{"compound": "Na3LiBr4", "space_group": "Pm-3m", "method": "PBEsol", "remark": "doubtful: the cell and its end members may not have kept one structure", "mixing enthalpy with respect to Fm3̄m NaBr and Fm3̄m LiBr [meV atom⁻¹]": 21.55}